DFT results

Within r2SCAN+rVV10, Tl5ScS4 (C2/m, monoclinic) is found to have a formation energy per atom of -0.9 eV/atom.
K2FeSnCl6 (P-1, triclinic) was studied in r2SCAN+U+rVV10, where its formation energy per atom equals -1.6 eV/atom.
Experiment gives MnCO3 (rhodochrosite, R-3c) a formation enthalpy of -892.9 kJ/mol (298.15 K). MnCO3 (P2/c) was studied in r2SCAN+U, where its formation energy per atom equals -1.8 eV/atom.
Within r²SCAN, Y5Se (Cm, monoclinic) is found to have a formation energy per atom of -0.6 eV/atom.
Within r²SCAN, Sr4IrGe (C2/c) is found to have a formation energy per atom of -0.4 eV/atom.
Within r2SCAN+rVV10, KLaSnSe4 (P21) is found to have a formation energy per atom of -1.4 eV/atom.
Within r²SCAN, Sr3Pd2Zn2P4 (P-3m1, trigonal) is found to have a formation energy per atom of -1.0 eV/atom.
LaZn3P3 (P63/m, hexagonal) was studied in r²SCAN, where its formation energy per atom equals -0.7 eV/atom.
Ba3Ca2Sb4 (C2/m, monoclinic) was studied in r2SCAN+rVV10, where its formation energy per atom equals -1.2 eV/atom.
Within r2SCAN+rVV10, C8H8Br2 (P21/c) is found to have a formation energy per atom of -0.1 eV/atom.
Within r2SCAN+rVV10, RbVTe2 (C2/c) is found to have a formation energy per atom of -0.8 eV/atom.
Within r²SCAN, VCrIr3 (P-1) is found to have a formation energy per atom of -0.4 eV/atom.
Experiment gives Ni2Si (Pnma) a formation enthalpy of -33.5 kcal/mol (298 K). Ni2Si (Pmmn) was studied in r²SCAN, where its formation energy per atom equals -0.5 eV/atom.
Within r2SCAN+U, NaLi2CeCl6 (R3, rhombohedral) is found to have a formation energy per atom of -2.3 eV/atom.
Within r2SCAN+rVV10, RbI2Br4 (Fddd, orthorhombic) is found to have a formation energy per atom of -0.6 eV/atom.
In2Ga9Al (P4/mmm) was studied in r²SCAN, where its formation energy per atom equals 0.1 eV/atom.